DFT results

According to HSE06@PBE, rhombohedral GaAlN2(11-20) surface (R3m, No. 160) (film thickness 4.7 Å) has an IP of 6.23 eV.